Computed values

- RhCu (space group P-6m2): r2SCAN+rVV10 (remark: doubtful) DOS spin polarization near E<sub>F</sub> -49.18 %
- Ba<sub>3</sub>TaTi<sub>2</sub>O<sub>9</sub> (space group P4/mmm, #123), ε_[100] = -1.5%, uniaxial: revPBE (remark: doubtful) DOS spin polarization near E<sub>F</sub> 13.17 %
- NbFeB (space group P-62m): GGA-PBEsol (remark: doubtful) DOS spin polarization near E<sub>F</sub> -0.49 %, maximum spin magnetic moment on a single atom 0.048 μ_B
- TiNbCu<sub>4</sub> (space group F-43m, #216): GGA-PBEsol DOS spin polarization near E<sub>F</sub> 7.42 %
- TiAg<sub>3</sub> (space group Pm-3m, #221): GGA-PBEsol DOS spin polarization near E<sub>F</sub> 53.40 %, Hill shear modulus 19.84 GPa, E<sub>VRH</sub> 56.25 GPa, elastic stiffness constant C<sub>44</sub> 45.62 GPa
- Co<sub>2</sub>CuIn (space group P3m1, #156): GGA-PBEsol (remark: doubtful) DOS spin polarization near E<sub>F</sub> -50.84 %
- SrCaMn<sub>2</sub>Bi<sub>4</sub> (space group P4mm, #99): DFT-LDA (remark: not the ground state) DOS spin polarization near E<sub>F</sub> -14.67 %, maximum spin magnetic moment on a single atom 3.111 μ_B
- Y<sub>2</sub>RuMnO<sub>6</sub> (space group Fm-3m, #225): GGA-PBE DOS spin polarization near E<sub>F</sub> -26.27 %, maximum spin magnetic moment on a single atom 2.712 μ_B
- SnMoN<sub>2</sub>Br<sub>2</sub> (space group P-6m2, #187): GGA-PBE DOS spin polarization near E<sub>F</sub> 29.71 %
- Sr2TiRuO6 (space group P4/mmm): r2SCAN+rVV10 (remark: doubtful) DOS spin polarization near E<sub>F</sub> -86.89 %, maximum spin magnetic moment on a single atom 1.449 μ_B
- lacunar spinel Mo<sub>4</sub>GaSe<sub>8</sub>, -1.6% (001) biaxial strain: GGA-PBE (remark: doubtful: the smearing may have much effect on the result) DOS spin polarization near E<sub>F</sub> -28.25 %, maximum spin magnetic moment on a single atom 0.228 μ_B
- bismuth iron oxide (space group R3c, #161): GGA-PBEsol (remark: not the ground state; doubtful) DOS spin polarization near E<sub>F</sub> -64.03 %
- Ba2VRuO6 (space group P4/mmm): r²SCAN (remark: doubtful) DOS spin polarization near E<sub>F</sub> 2.98 %
- Sr3Ru2SnO9 (space group P4/mmm), -2% biaxial strain in the (110) plane: GGA-PBE DOS spin polarization near E<sub>F</sub> -16.14 %, maximum spin magnetic moment on a single atom 1.386 μ_B, strain energy 10.44 meV atom⁻¹, direction-averaged in-plane stress σ<sub>ip</sub> (positive for tension) -6.381 GPa
- Pt<sub>4</sub>GeV (space group P-6m2, #187), +1.2% (0001) biaxial strain: r²SCAN DOS spin polarization near E<sub>F</sub> 46.47 %, maximum spin magnetic moment on a single atom 1.680 μ_B, strain energy 5.159 meV atom⁻¹, direction-averaged in-plane stress σ<sub>ip</sub> (positive for tension) 4.626 GPa
- cubic perovskite monostrontium ruthenate: WC DOS spin polarization near E<sub>F</sub> 9.06 %
- Ba<sub>2</sub>Mn<sub>2</sub>Sb<sub>2</sub>O (space group P6<sub>3</sub>/mmc, #194): GGA-PBE DOS spin polarization near E<sub>F</sub> -22.87 %, maximum spin magnetic moment on a single atom 4.142 μ_B
- LiCo2O4 (space group P2/m), -0.75% uniaxial strain along [010]: GGA-PBE DOS spin polarization near E<sub>F</sub> -89.83 %, maximum spin magnetic moment on a single atom 0.444 μ_B, uniaxial stress σ (positive in tension) -2.136 GPa
- Mo<sub>4</sub>AlS<sub>8</sub> (space group F-43m, #216), at 1.5 gigapascals: GGA-PBEsol (remark: doubtful: the smearing may have much effect on the result) DOS spin polarization near E<sub>F</sub> -3.93 %, maximum spin magnetic moment on a single atom 0.074 μ_B
- PtNiCo3 (space group P3m1), on the lattice of PtNiAl3: AM05 DOS spin polarization near E<sub>F</sub> -81.86 %, maximum spin magnetic moment on a single atom 1.915 μ_B
- FeNiO<sub>2</sub> (space group P3m1, #156): GGA-PBE DOS spin polarization near E<sub>F</sub> -55.80 %, maximum spin magnetic moment on a single atom 3.650 μ_B
- K<sub>3</sub>NaCuCl<sub>6</sub> (space group R-3m, #166): DFT-LDA (remark: doubtful: the average over energy may be far from the value at the Fermi level itself, and can even change the other way) DOS spin polarization near E<sub>F</sub> -28.44 %
- Co<sub>3</sub>Te<sub>4</sub> (space group Fd-3m, #227): PW91 (remark: doubtful) DOS spin polarization near E<sub>F</sub> -10.47 %, maximum spin magnetic moment on a single atom 0.329 μ_B
- MgCr4S8 (space group R3m), +3% uniaxial strain along [11-20]: DFT-LDA DOS spin polarization near E<sub>F</sub> 88.12 %, maximum spin magnetic moment on a single atom 3.068 μ_B
- BeCo (space group Pm-3m, #221): GGA-PBEsol (remark: doubtful) DOS spin polarization near E<sub>F</sub> -44.02 %
- CuO2 (space group Fd-3m): PBE+U (remark: doubtful: the average over energy may be far from the value at the Fermi level itself, and can even change the other way) DOS spin polarization near E<sub>F</sub> 72.19 %
- Li<sub>6</sub>CoSn<sub>2</sub> (space group P-62m, #189), using the Li<sub>6</sub>CoBi<sub>2</sub> cell parameters: DFT-LDA DOS spin polarization near E<sub>F</sub> -59.96 %, maximum spin magnetic moment on a single atom 1.296 μ_B
- Ba<sub>2</sub>CeCrS<sub>6</sub> (space group P4/mmm, #123): GGA-PBEsol DOS spin polarization near E<sub>F</sub> 48.71 %, maximum spin magnetic moment on a single atom 2.537 μ_B
- TiYAl<sub>2</sub>O<sub>6</sub> (space group P-3m1, #164), +6.75% shear, axes [1-100] and [0001]: GGA-PBE DOS spin polarization near E<sub>F</sub> 100 %, maximum spin magnetic moment on a single atom 0.870 μ_B, strain energy 19.38 meV atom⁻¹, τ<sub>shear</sub> 8.210 GPa
- post-perovskite calcium iridate, at 8 gigapascals: r²SCAN DOS spin polarization near E<sub>F</sub> -70.24 %
- Cs<sub>2</sub>NaCoF<sub>6</sub> (space group Fm-3m, #225), -1.5% uniaxial deformation along [111], cell otherwise fixed: GGA-PBE DOS spin polarization near E<sub>F</sub> -100 %, maximum spin magnetic moment on a single atom 3.008 μ_B
- WTi<sub>3</sub>O<sub>8</sub> (space group C2/m, #12), +1% (001) biaxial strain: GGA-PBEsol (remark: doubtful: the run may have ended in a false, metastable or unconverged electronic or spin state) DOS spin polarization near E<sub>F</sub> 11.51 %, maximum spin magnetic moment on a single atom 0.144 μ_B